Simulation summary

film of perovskite YScO3(110) on rhombohedral MgTiO3(01-12) by r2SCAN+rVV10 -> separation work 2.01 J/m2, minimum distance across the interface d_min 1.80 Å, dipole potential step across the interface -0.99 eV
film of D03 LaMg3(111) on TiSi2-type RuAl2(001) by r2SCAN+rVV10 (remark: this method failed a lab check: work of separation) -> separation work 2.45 J/m2
film of cubic ZnS(110) on orthorhombic Ba2ZnBi2(011) by r2SCAN+rVV10 -> separation work 0.56 J/m2, minimum distance across the interface d_min 2.66 Å, dipole potential step across the interface 0.41 eV
film of β-Ta2N(10-10) on monoclinic HfS3(001) by r2SCAN+rVV10 (remark: this method failed a lab check: work of separation) -> separation work 2.04 J/m2
Sr(001) coating on Ta-ended Ta2N(0001) by r2SCAN+rVV10 -> ideal work of separation (W_sep) 1.95 J/m2, work of adhesion Wad (at most 2γ_metal) 0.84 J/m2, Young–Dupré contact angle 0 °, interface distance d_int 2.85 Å
film of monoclinic Pt3Si(10-1) on cubic MgS(100) by r2SCAN+rVV10 (remark: this method failed a lab check: work of separation) -> separation work 0.89 J/m2
P4/mmm CoPt(100) on R-3m KYS2(10-11) by r2SCAN+rVV10 (remark: this method failed a lab check: work of separation) -> separation work 1.32 J/m2
F-43m AlSb(110) on F-43m ZrCoBi(110) by r2SCAN+rVV10 -> separation work 2.10 J/m2, minimum distance across the interface d_min 2.55 Å, dipole potential step across the interface 0.21 eV
I-42d CuInS2(101) on R3m MoS2(0001) by r2SCAN+rVV10 -> separation work 0.26 J/m2, minimum distance across the interface d_min 2.29 Å, dipole potential step across the interface 0.20 eV
film of tetragonal TiGa3(112) on rhombohedral Sb2Te3(0001) by r2SCAN+rVV10 (remark: this method failed a lab check: work of separation) -> separation work 0.78 J/m2
R-3m RbLuO2(10-14) on I4/mmm Sr2ZnN2(110) by r2SCAN+rVV10 -> separation work 0.58 J/m2, minimum distance across the interface d_min 2.51 Å, dipole potential step across the interface -1.04 eV
TiN(001) coating on LaOCl(001) by r2SCAN+rVV10 (remark: this method failed a lab check: a work of adhesion's change between two substrates) -> ideal work of separation (W_sep) 0.38 J/m2, work of adhesion Wad (at most 2γ_metal) 0.38 J/m2, Young–Dupré contact angle 142 °